wurtzite-structure AlN with 27.1% of its cation sites occupied by Sc, fully relaxed, one Al35Sc13N48 SQS, uniform switching through the layered hexagonal (P6_3/mmc) structure
functional: DFT (PBEsol)
spontaneous polarization (half the charge switched along c): 114.7 μC/cm²

B4-type GaN with 33.3% of its cation sites occupied by Sc, columnar dopant ordering along the c axis, stress-free conditions, Ga32Sc16N48 computational cell, concerted polarization reversal of the whole cell via the layered hexagonal geometry
functional: r²SCAN+rVV10
spontaneous polarization (half the charge switched along c): 116.4 μC/cm²
mean travel of the anions relative to the cations: 1.182 Å
effective charge of an anion over its travel: -3.01 e

wurtzite AlN with Sc on 50% of the cation sites, with the dopants filling adjacent basal planes in turn, stress-free, Al24Sc24N48 cell, uniform polarization reversal through the layered hexagonal structure
functional: DFT (PBEsol)
spontaneous polarization (half the charge switched along c): 110.1 μC/cm²

B4 Al0.83Sc0.17N with 2.08% cation deficiency and 2.08% nitrogen deficiency in the form of charge-compensating vacancies, fully relaxed, one Al39Sc8N47 SQS, uniform switching through the layered hexagonal (P6_3/mmc) structure
functional: r2SCAN meta-GGA
spontaneous polarization (half the charge switched along c): 115.3 μC/cm²

wurtzite-structure Al0.75Sc0.25N with 16.7% of its cation sites occupied by Ga, (0001) thin film, in-plane biaxial strain +2%, one Al28Sc12Ga8N48 quasirandom supercell, homogeneous ferroelectric switching along the path through the planar h-BN-like configuration
functional: DFT (PBEsol)
spontaneous polarization (half the charge switched along c): 105.9 μC/cm²

wurtzite-structure Al0.67Sc0.33N with 16.7% of its cation sites occupied by B, (0001) thin film, in-plane biaxial strain -2%, one Al24Sc16B8N48 quasirandom supercell, homogeneous ferroelectric switching along the path through the planar h-BN-like configuration
functional: DFT (PBEsol)
spontaneous polarization (half the charge switched along c): 111.4 μC/cm²

wurtzite-structure GaN with 16.7% of its cation sites occupied by Sc, (0001) thin film, in-plane biaxial strain -2%, one Ga40Sc8N48 quasirandom supercell, homogeneous ferroelectric switching along the path through the planar h-BN-like configuration
functional: r²SCAN+rVV10
spontaneous polarization (half the charge switched along c): 135.2 μC/cm²
mean travel of the anions relative to the cations: 1.331 Å
effective charge of an anion over its travel: -2.91 e

wurtzite AlN in which Zn replaces 8.33% of the cations and O replaces 8.33% of the anions, fully relaxed, one Al44Zn4N44O4 SQS, uniform switching through the layered hexagonal (P6_3/mmc) structure
functional: DFT-LDA
spontaneous polarization (half the charge switched along c): 132.4 μC/cm²

GaN (wurtzite, P6_3mc), ε = -3% (biaxial), (0001) film, collective wurtzite-to-wurtzite inversion via the layered-hexagonal geometry
functional: r²SCAN+rVV10
spontaneous polarization (half the charge switched along c): 147.3 μC/cm²
mean travel of the anions relative to the cations: 1.380 Å
effective charge of an anion over its travel: -2.88 e

wurtzite-structure GaN with 16.7% of its cation sites occupied by Y, (0001) thin film, in-plane biaxial strain -2%, one Ga40Y8N48 quasirandom supercell, homogeneous ferroelectric switching along the path through the planar h-BN-like configuration
functional: r²SCAN+rVV10
spontaneous polarization (half the charge switched along c): 130.3 μC/cm²
mean travel of the anions relative to the cations: 1.334 Å
effective charge of an anion over its travel: -2.91 e

wurtzite-structure Al0.83Sc0.17N with 8.33% of its cation sites occupied by Gd, fully relaxed, one Al36Sc8Gd4N48 SQS, uniform switching through the layered hexagonal (P6_3/mmc) structure
functional: DFT (PBEsol)
spontaneous polarization (half the charge switched along c): 114.3 μC/cm²

noncentrosymmetric orthorhombic Pca2₁ polymorph of HfO2, +2% biaxially strained (101) film, homogeneous polarization reversal by polar/spacer layer interchange
functional: DFT-LDA
remark: not checked against measurements
spontaneous polarization (half the charge switched along c): 51.9 μC/cm²

wurtzite-structure GaN with 16.7% of its cation sites occupied by Gd, (0001) thin film, in-plane biaxial strain -3%, one Ga40Gd8N48 quasirandom supercell, homogeneous ferroelectric switching along the path through the planar h-BN-like configuration
functional: DFT (PBEsol)
spontaneous polarization (half the charge switched along c): 134.3 μC/cm²

wurtzite AlN with B on 16.7% of the cation sites, (0001) film at -2% biaxial strain, one quasi-random Al40B8N48 cell, uniform polarization reversal through the layered hexagonal structure
functional: DFT (PBEsol)
spontaneous polarization (half the charge switched along c): 152.0 μC/cm²

wurtzite-structure Al0.67Sc0.33N with 16.7% of its cation sites occupied by Ga, (0001) thin film, in-plane biaxial strain +1%, one Al24Sc16Ga8N48 quasirandom supercell, homogeneous ferroelectric switching along the path through the planar h-BN-like configuration
functional: DFT (PBEsol)
spontaneous polarization (half the charge switched along c): 104.7 μC/cm²

wurtzite GaN with Gd on 8.33% of the cation sites, (0001) film at +1% biaxial strain, one quasi-random Ga44Gd4N48 cell, uniform polarization reversal through the layered hexagonal structure
functional: r2SCAN meta-GGA
spontaneous polarization (half the charge switched along c): 122.6 μC/cm²

wurtzite GaN with Sc on 41.7% of the cation sites, with the dopants filling whole columns along c, stress-free, Ga28Sc20N48 cell, uniform polarization reversal through the layered hexagonal structure
functional: r2SCAN meta-GGA
spontaneous polarization (half the charge switched along c): 110.6 μC/cm²

wurtzite-structure AlN with 41.7% of its cation sites occupied by Sc, (0001) thin film, in-plane biaxial strain -1%, one Al28Sc20N48 quasirandom supercell, homogeneous ferroelectric switching along the path through the planar h-BN-like configuration
functional: DFT-LDA
spontaneous polarization (half the charge switched along c): 105.3 μC/cm²

wurtzite AlN with Sc on 25% of the cation sites, (0001) film at -1% biaxial strain, one quasi-random Al36Sc12N48 cell, uniform polarization reversal through the layered hexagonal structure
functional: DFT-LDA
spontaneous polarization (half the charge switched along c): 123.3 μC/cm²

wurtzite GaN with B on 6.25% of the cation sites, stress-free, one quasi-random Ga45B3N48 cell, uniform polarization reversal through the layered hexagonal structure
functional: DFT-LDA
spontaneous polarization (half the charge switched along c): 140.1 μC/cm²

wurtzite AlN with Ga on 33.3% of the cation sites, stress-free, one quasi-random Al32Ga16N48 cell, uniform polarization reversal through the layered hexagonal structure
functional: DFT (PBEsol)
spontaneous polarization (half the charge switched along c): 134.8 μC/cm²